Calculated properties

tetragonal PtTl₂SiS₄ [I4/mcm] by r2SCAN+rVV10 => net magnetic moment 0.00 μB/atom